According to DFT (PBE), the neutral H interstitial (H_i) in Mo7TiN8 (space group P3m1, #156) (32-atom host supercell, chemical potentials taken from the elemental phases) has a formation energy of 1.90 eV.
At the DFT-LDA level, a neutral vacant Ga site (Va_Ga) in GaIn2Sb3 (space group P3m1, #156) (24-atom host supercell, chemical potentials taken from the elemental phases) shows a formation energy of 2.07 eV.
According to SevenNet-0 (machine-learned potential), a neutral vacant O site (Va_O) in Al2CO (aluminium monoxycarbide) (space group P-6m2, #187) (32-atom host supercell, chemical potentials taken from the elemental phases) has a formation energy of 4.77 eV.
According to PET-OMat-S (machine-learned potential), a neutral vacant Li site (Va_Li) in SnInLiO4 (space group Pmc21, #26) (28-atom host supercell, chemical potentials taken from the elemental phases) has a formation energy of 4.53 eV.
At the MACE-MPA-0 (machine-learned potential) level, a neutral vacant Mg site (Va_Mg) in MgCaO4 (space group P21/c, #14) (24-atom host supercell, chemical potentials taken from the elemental phases) shows a formation energy of 6.56 eV.
According to PET-OMat-S (machine-learned potential), a neutral vacant Ni site (Va_Ni) in FeNi (space group R-3m, #166) (Fe-rich limit, 32-atom supercell) has a formation energy of 1.90 eV.
At the r2SCAN meta-GGA level, a neutral vacant Zr site (Va_Zr) in rock-salt zirconium(III) nitride (space group Fm-3m, #225) (Zr-rich limit, 32-atom supercell) shows a formation energy of 2.89 eV.
At the r2SCAN meta-GGA level, a neutral In interstitial in ScInAlAs3 (space group P3m1) (24-atom cell, from the pure elements) (remark: doubtful: it includes the strain energy of another functional's geometry) shows a formation energy of 1.83 eV.
According to rev-vdW-DF2, a neutral Sn vacancy (site 3 of 4) in Sn4Ge7Si (space group P3m1) (36-atom cell, from the pure elements) (remark: doubtful: it includes the strain energy of another functional's geometry) has a formation energy of 1.28 eV.
At the r2SCAN meta-GGA level, the neutral H interstitial (H_i) in Co2TaSc (space group P4/mmm, #123) (32-atom host supercell, chemical potentials taken from the elemental phases) (remark: doubtful: it includes the strain energy of another functional's geometry) shows a formation energy of -0.58 eV.
At the DFT (PBEsol) level, a neutral N vacancy (site 5 of 8) in GeSi5N8 (space group Pm) (28-atom cell, from the pure elements) (remark: doubtful) shows a formation energy of 5.46 eV.
At the DFT (PBEsol) level, a neutral Al vacancy (site 2 of 3) in Ga2Al3As5 (space group Cm) (30-atom cell, from the pure elements) (remark: doubtful) shows a formation energy of 3.64 eV.